Calculated properties

At the r2SCAN+U level, CoSc2ZrO6 (P-1, no. 2) shows a net magnetic moment of 0.00 μB/atom.

According to r²SCAN, La2NiCuAl6 (I4_1md, no. 109) has a net magnetic moment of 0.00 μB/atom.